First-principles data

formula, case, functional, residual As vacancy count, residual Ga vacancy count, residual In vacancy count, "residual misplaced atom count (interstitial, shifted or anti-site)", number of replacement atoms (excluding antisites), final distance of the primary recoil atom from its original lattice site [Å]
ordered In₀.₅Ga₀.₅As, "struck As lattice atom, CuAu-ordered zinc blende structure, bonded to 2 Ga and 2 In, 144-atom cell at 0 K, kicked about 3° off [1-11], 5° from pointing at a bonded neighbour, on a line that passes 0.2 Å from the Ga atom 2.5 Å ahead, one trajectory after a recoil of 9.95 eV", r²SCAN molecular dynamics, 0.00, 1, 0.00, 1, 0.00, 0.2